Calculated properties

Crystal, System, Method, Remark, Result
the reaction cyclo[CH2CH2CHCHCH]* → CpH* + H* on Si-terminated TiSi(210) (axes b < c < a), -, rev-vdW-DF2, not checked against measurements, reaction energy at infinite separation of the adsorbed species 0.14 eV
elementary step cyclo[CCCH₂CH₂CCCH₂CH]* + O* -> cyclo[CCCH₂CH₂CCCHCH]* + OH* on the Ru(0001) surface, -, RPBE//rev-vdW-DF2, not checked against measurements, reaction energy at infinite separation of the adsorbed species 0.43 eV
dissociation of adsorbed CH₃NC into adsorbed CH₂NC and H on Mo(111), -, optB88-vdW//rev-vdW-DF2, not checked against measurements, reaction energy at infinite separation of the adsorbed species -0.03 eV
a-As₂Se₃, "reaction As-Se + H2O → As-OH + H-Se of one molecule with one As-Se bond, at one 2.4 Å bond picked as typical, with the attacked As bonded to 3 Se, and the leaving Se to 1 Se and 1 As at an angle of 97° to the bond", rev-vdW-DF2 on r2SCAN+rVV10 geometries, the same calculation in r2SCAN+rVV10 missed its lab check on reaction energies; a learned potential made the glass, E(product) − E(empty glass) − E(free molecule) 0.69 eV
reaction Ta(CO)* → Ta* + CO* on N-terminated ε-TaN(10-11), -, optB88-vdW//rev-vdW-DF2, this method puts whole depositions too far uphill, reaction energy at infinite separation of the adsorbed species 1.05 eV
reaction chd* → cyclo[CH2CHCHCHCHCH]* + H* on Si-terminated Mo3Si(110), "chd: 1,3-cyclohexadiene", RPBE//rev-vdW-DF2, not checked against measurements, reaction energy at infinite separation of the adsorbed species 0.36 eV
Rh(211): cyclo[CH₂CH₂CH₂CH₂CH₂CH₂CH₂CH₂]* → cyclo[CH₂CH₂CH₂CH₂CH₂CH₂CH₂CH]* + H*, -, r2SCAN+rVV10//rev-vdW-DF2, not checked against measurements; the slab's lower magnetic state isn't used, reaction energy at infinite separation of the adsorbed species -0.26 eV
"Si(001)-(2×1), bare except at the reaction site", "reaction Cl* + H* → HCl(g) (recombinative desorption) at neighbouring atoms of two dimers in one row (Si-Cl and Si-H), 2.36 nm² supercell", rev-vdW-DF2//r2SCAN+rVV10, not checked against measurements, "overall reaction energy, products separated 2.35 eV"
the reaction dmap* → CH3N(CH3)CH2C(CH3)O* + H* on Al-terminated θ-CuAl2(001), dmap: 1-dimethylamino-2-propoxide, rev-vdW-DF2, not checked against measurements, reaction energy at infinite separation of the adsorbed species 0.34 eV
amorphous HfO2 with 6.7 OH per nm², "reaction O-H* + Ru(cymene)(chd) → O-Ru(cymene)(chd·H)* (Ru(cymene)(chd) = (1,3-cyclohexadiene)(p-cymene)ruthenium), 1.19 nm² cell", ωB97M-V//r2SCAN+rVV10, not checked against measurements; one patch of a glass that a learned potential made, energy of the adsorbed products relative to the separated reactants -1.10 eV
reaction N2* → 2 N* on Si-terminated tetragonal MoSi2(112) precovered with 16.9 Si per nm², supercell area of 1.24 nm², rev-vdW-DF2, not checked against measurements; the surface itself rearranges; the layer rearranges into a lower form than its reference; the layer has a lower arrangement that the search missed, reaction energy at infinite separation of the adsorbed species -1.36 eV
clean α-Al₂O₃(0001) surface, "etch step *AlF2 + HF(g) → *AlF2-F + H (on 1 O) (HF splitting its H-F bond; once the site has reacted with 2 HF), 1.37 nm² supercell", HSE06-D3(BJ)//r2SCAN+rVV10, not checked against measurements, "energy of reaction, separated reactants to product -3.27 eV"